{"compound": "elementary step SiH₂I* + * → SiH₂* + I* on CoSi₂(111) with Si termination", "method": "harmonic transition-state theory on r²SCAN+rVV10//rev-vdW-DF2", "remark": "the same calculation in rev-vdW-DF2 missed its lab check on barriers", "log10 of the forward rate constant in s⁻¹ (200 °C)": 13.0, "log10 of the forward rate constant in s⁻¹ (300 °C)": 13.1, "log10 of the forward rate constant in s⁻¹ (400 °C)": 13.0, "log10 of the backward rate constant in s⁻¹ (300 °C, per site at unit coverages)": 7.8}
{"compound": "*C₂H₄ + *O → *CH₂CH + *OH on Ir(211)", "method": "harmonic transition-state theory on RPBE//rev-vdW-DF2", "log10 of the forward rate constant in s⁻¹ (200 °C, per site at unit coverages)": -4.1, "log10 of the forward rate constant in s⁻¹ (300 °C, per site at unit coverages)": -1.1, "log10 of the forward rate constant in s⁻¹ (400 °C, per site at unit coverages)": 1.0, "log10 of the backward rate constant in s⁻¹ (300 °C, per site at unit coverages)": -1.6}